SrMnC₂O₆ (P2₁); r²SCAN+U; density: 3.63 g cm⁻³; energy relative to the most stable decomposition products: 41 meV per atom